Computed values

Q: What does MACE-MPA-0+D3(BJ) (machine-learned potential) give for strontium aluminum niobium oxide (Sr2AlNbO6) (I4/m) (+2.4% uniaxial strain along [110])?
A: The strain energy E_s is 4.620 meV/atom and the σ_uniaxial (tensile > 0) is 4.998 GPa.

Q: What does MACE-MPA-0 (machine-learned potential) give for A15 V3Au (+2.4% biaxial strain in the (001) plane)?
A: The strain energy E_s is 9.553 meV/atom and the mean in-plane normal stress in the tension-positive convention is 4.644 GPa.

Q: What does LDA give for Si6GeC5 (P31m) (+4.5% shear strain between [1-100] and [0001])?
A: The strain energy E_s is 8.971 meV/atom and the shear stress is 5.574 GPa.

Q: What does PBEsol give for ilmenite-type MgGeO3 (R-3) (-3% uniaxial strain along [0001], other dimensions held)?
A: The strain energy E_s is 8.242 meV/atom and the σ_uniaxial (tensile > 0) is -9.166 GPa.

Q: What does PBEsol give for SiSn (Imm2) (-4.5% uniaxial strain along [001], other dimensions held)?
A: The strain energy E_s is 16.77 meV/atom and the σ_uniaxial (tensile > 0) is -4.025 GPa.

Q: What does r2SCAN give for potassium barium bismuth antimonide (K2Ba2BiSb) (P-4m2) (-0.75% biaxial strain in the (100) plane)?
A: The strain energy E_s is 0.581 meV/atom and the mean in-plane normal stress in the tension-positive convention is -0.261 GPa.

Q: What does PBEsol give for magnesium silver gallium selenide (Mg2AgGaSe4) (I-42m) (+3.38% shear strain between [100] and [001])?
A: The strain energy E_s is 1.965 meV/atom and the shear stress is 0.740 GPa.

Q: What does PET-OMAD-S (machine-learned potential) give for intermetallic LaScPt2Zn (I-4m2) (-3% biaxial strain in the (001) plane)?
A: The strain energy E_s is 17.32 meV/atom and the mean in-plane normal stress in the tension-positive convention is -4.365 GPa.

Q: What does PBEsol give for MoO3 (P63) (-1.2% biaxial strain in the (10-10) plane)?
A: The strain energy E_s is 2.047 meV/atom and the mean in-plane normal stress in the tension-positive convention is -2.288 GPa.

Task: estimate the r2SCAN result for rock-salt LiF (+1.6% biaxial strain in the (110) plane, other dimensions held).
Answer: strain energy E_s 1.800 meV/atom and mean in-plane normal stress in the tension-positive convention 3.133 GPa

Task: estimate the rVV10 result for Zr2SnS2Se4 (P3m1) (-1.2% uniaxial strain along [11-20]).
Answer: strain energy E_s 1.177 meV/atom and σ_uniaxial (tensile > 0) -1.253 GPa

Task: estimate the optB88-vdW result for TiSn3S3Se5 (P3m1) (+0.8% uniaxial strain along [1-100]).
Answer: strain energy E_s 0.138 meV/atom and σ_uniaxial (tensile > 0) 0.663 GPa